Computed values

Task: estimate the r2SCAN result for the bound B–vacancy pair, with the vacancy on the Si site, in orthorhombic nickel silicide (Ni₂Si) (Pnma, no. 62) (B at a site neighboring 9 Ni).
Answer: shortest B-Ni distance 2.06 Å and distance of B from the nearest ideal Si site (a vacated one) 0.12 Å